When Re3Si (space group R-3c) is calculated with DFT-PBEsol, the density is 16.69 g/cm³, the energy above competing phases is 307 meV/atom and the states at Fermi level is 0.63 per eV per atom.
When Tl2MoO6 (space group C2/c) is calculated with DFT-r2SCAN, the density is 8.35 g/cm³, the energy above competing phases is 22 meV/atom and the cohesive energy is 4.32 eV/atom.
We ran r2SCAN+rVV10 on magnesium telluride (MgTe) (space group P-3m1) and found that its density is 3.81 g/cm³, its energy above competing phases is 66 meV/atom and its cohesive energy is 3.12 eV/atom. In experiments on MgTe (hexagonal, P63mc), the density is 3.86 g/cm³. In experiments on MgTe (phase not stated), the cohesive energy is 132 kcal/mol (four-coordinate structure).
When GeSe2 (space group P42/nmc) is calculated with r2SCAN+rVV10, the density is 4.99 g/cm³ and the cohesive energy is 3.43 eV/atom. Measurements on GeSe2 (amorphous) find a density of 4.22 g/cm³. Measurements on GeSe2 (phase not stated) find a cohesive energy of 3.14 eV per atom (heats of formation).